{"formula": "ZrO2(-111) (monoclinic, hydroxylated, bridging OH at 4.5 nm⁻²)", "case": "surface Zr atom (bonded to H and 6 O; 1.3 Å below the adsorbate-free surface's top heavy atom) beside the adsorbed product of the step O-Zr(C5H5)(NMe2)2* → O-ZrH(C5H5)(NMe2)* + MeN=CH2 (earlier: ZrCp(NMe2)3 binds at O-H and loses NMe2 as HNMe2), coverage = 0.75/nm2", "xc": "r²SCAN+rVV10", "remark": "the product may have lower forms", "zirconium–hydrogen bond length [Å]": 2.03, "shortest Zr–O bond [Å]": 2.05, "longest Zr–O bond length [Å]": 2.25}